First-principles data

- Al₈Ga₄PtPdY₂ (space group I4/mmm): r2SCAN N(E) within ~0.4 eV of EF 0.214 states/eV per atom, ΔH_mix relative to YPdGa₂Al₄ (P4/mmm) and YPtGa₂Al₄ (P4/mmm) 1.265 meV atom⁻¹